SnGeO3 (space group P21/c), (210) surface, ending in 2 O over Sn2Ge2, from the bulk band edges | r²SCAN+rVV10 | valence band maximum below the vacuum level 5.66 eV
V$_{2}$P$_{4}$S$_{13}$ (space group #2), (10$\bar{1}$)-oriented surface, outermost layer 7 S, subsurface 2 S, from the bulk band edges | HSE06 | valence band maximum below the vacuum level 6.69 eV
AlSb (space group #216), (100)-oriented surface, outermost layer a half-occupied layer of Al, subsurface Sb, from the bulk band edges | r²SCAN+rVV10 | valence band maximum below the vacuum level 5.11 eV [experimental value: AlSb (F-43m): ionisation energy 5.2 eV]
dreyerite (BiVO$_{4}$), (101)-oriented surface, outermost layer Bi, subsurface 2 O, from the bulk band edges | r²SCAN | valence band maximum below the vacuum level 6.11 eV
LaYTe$_{3}$ (space group #63), (001)-oriented surface, outermost layer a half-occupied layer of LaTe, subsurface Te, from the bulk band edges | r²SCAN+rVV10 | valence band maximum below the vacuum level 4.66 eV
ordered AlSb$_{0.25}$As$_{0.75}$ (space group #215), (210)-oriented surface, outermost layer Al, subsurface 2 As, from the bulk band edges | HSE06 | valence band maximum below the vacuum level 5.42 eV
SrLaO$_{2}$(O$_{2}$) (space group #8), (110)-oriented surface, outermost layer Sr, subsurface O, from the bulk band edges | HSE06 | valence band maximum below the vacuum level 3.89 eV
Ruddlesden-Popper Sr3Fe2O6 (space group I4/mmm), (001) surface, ending in O over Sr, from the bulk band edges | r²SCAN+U | valence band maximum below the vacuum level 4.28 eV